First-principles data

A15 Ta3Au in Pm-3n, Pt substituting for Au, 1 in 8 by GGA-PBEsol -> density of states within about 0.4 eV of the Fermi energy 1.081 states/eV per atom
CaMg11Pd in P-1, No. 2, neutral palladium antisite on the magnesium site (Pd_Mg) (next to 2 Ca, 9 Mg and 1 Pd), supercell size: 26 atoms by r²SCAN -> density of states within about 0.4 eV of the Fermi energy 0.453 states/eV per atom
ZrRhAl2 in P4/mmm, No. 123, tin at the aluminum position (Sn_Al), 1 out of 16 by HSE -> density of states within about 0.4 eV of the Fermi energy 0.432 states/eV per atom
HfTi6SiC4 in P-6m2, No. 187, silver at the titanium position (Ag_Ti) (site 2 of 3), 1 out of 24 by HSE -> density of states within about 0.4 eV of the Fermi energy 0.317 states/eV per atom
W3P in I-42m, No. 121, selenium at the phosphorus position (Se_P), with 25% selenium by TM -> density of states within about 0.4 eV of the Fermi energy 0.633 states/eV per atom
Ti3B2 in P4/mbm, No. 127, zirconium at the titanium position (Zr_Ti) (12-fold site), 1 out of 18 by GGA-PBEsol -> density of states within about 0.4 eV of the Fermi energy 0.920 states/eV per atom
MgLa2YO in P4/mmm, No. 123, neutral magnesium antisite on the lanthanum site (Mg_La), supercell size: 30 atoms by r²SCAN -> density of states within about 0.4 eV of the Fermi energy 0.790 states/eV per atom
AgTeF6 in P-31c, No. 163, chlorine at the fluorine position (Cl_F), 1 out of 24 by GGA-PBEsol -> density of states within about 0.4 eV of the Fermi energy 0.202 states/eV per atom
Lu4B3C4 in P2/m, neutral Lu vacancy (11-fold site), 44-atom cell by HSE -> density of states within about 0.4 eV of the Fermi energy 0.152 states/eV per atom
ZrPt6Al in P4/mmm, No. 123, neutral platinum vacancy defect (v_Pt) (next to 4 Al and 8 Pt), supercell size: 32 atoms by optPBE-vdW -> density of states within about 0.4 eV of the Fermi energy 0.435 states/eV per atom
D022 NbAl3, silver at the aluminum position (Ag_Al) (site 1 of 2), 1 out of 27 by r2SCAN+SOC -> density of states within about 0.4 eV of the Fermi energy 0.258 states/eV per atom
HfSnPt2Se8 in C2/m, No. 12, neutral selenium vacancy defect (v_Se) (site 1 of 4), supercell size: 24 atoms by HSE -> density of states within about 0.4 eV of the Fermi energy 0.153 states/eV per atom
Hf3Zr3NbN8 in R-3m, No. 166 by optB86b-vdW -> density of states within about 0.4 eV of the Fermi energy 0.311 states/eV per atom
CoPd3Si4 in Pm, No. 6 by TM -> density of states within about 0.4 eV of the Fermi energy 0.283 states/eV per atom
Pd2In3 in P-3m1, No. 164, yttrium at the palladium position (Y_Pd), with 16.7% yttrium by HSE -> density of states within about 0.4 eV of the Fermi energy 0.320 states/eV per atom
Ti4Nb4Rh in I4/mmm, No. 139 by HSE -> density of states within about 0.4 eV of the Fermi energy 1.059 states/eV per atom
RbCoO6I in P312, No. 149 by DFT-LDA -> density of states within about 0.4 eV of the Fermi energy 0.409 states/eV per atom, spin polarisation in the vicinity of the Fermi level -73.71 %, maximum local spin moment 0.706 μ_B
Sc4As2SeS in P2/m, neutral As vacancy (site 1 of 2), 32-atom cell by BEEF-vdW -> density of states within about 0.4 eV of the Fermi energy 0.481 states/eV per atom
Ti7NbN8 in R-3m, No. 166 by r2SCAN+D3(BJ) -> density of states within about 0.4 eV of the Fermi energy 0.406 states/eV per atom
Y3ZrO in R-3m, No. 166, tungsten at the zirconium position (W_Zr), 1 out of 7 by GGA-PBEsol -> density of states within about 0.4 eV of the Fermi energy 1.056 states/eV per atom
Ba2Ag4InSn3 in P-4m2, neutral Sn vacancy (5-fold site), 30-atom cell by optB88-vdW -> density of states within about 0.4 eV of the Fermi energy 0.522 states/eV per atom
TaCu2Al in P4/mmm, No. 123, neutral aluminum vacancy defect (v_Al), supercell size: 32 atoms by GGA-PBEsol -> density of states within about 0.4 eV of the Fermi energy 0.557 states/eV per atom
HfZr2Ti3N6 in P2/m, No. 10 by r²SCAN -> density of states within about 0.4 eV of the Fermi energy 0.423 states/eV per atom
LaMoN2 in P4/mmm, No. 123 by r²SCAN -> density of states within about 0.4 eV of the Fermi energy 0.330 states/eV per atom, Voigt–Reuss–Hill shear modulus 119.3 GPa, Young's modulus (Voigt–Reuss–Hill average) 296.3 GPa, second-order elastic constant C11 522.3 GPa, second-order elastic constant C12 158.7 GPa, second-order elastic constant C13 84.05 GPa